Computed values

individual Au atom on the (211) surface of Mo; r2SCAN+rVV10 (remark: the slab's magnetism may be an artefact); adatom–Mo bond length (shortest) at the most stable site: 2.67 Å; adatom height at the lowest-energy site, relative to the outermost atom of the clean surface: 1.38 Å; Bader charge in the most favourable adsorption site: -0.74 e; abs(μ_spin) on the adatom (Hirshfeld, lowest site): 0.01 Bohr magnetons